low cristobalite (silica) was studied in r²SCAN+D3(BJ) (remark: doubtful: it includes the strain energy of another functional's geometry), where its structural energy difference relative to the P6222 form equals 4.59 meV atom⁻¹.
WSi2 (P6/mmm) was studied in TPSS (remark: doubtful: it includes the strain energy of another functional's geometry), where its structural energy difference relative to the P6222 form equals 606.8 meV atom⁻¹.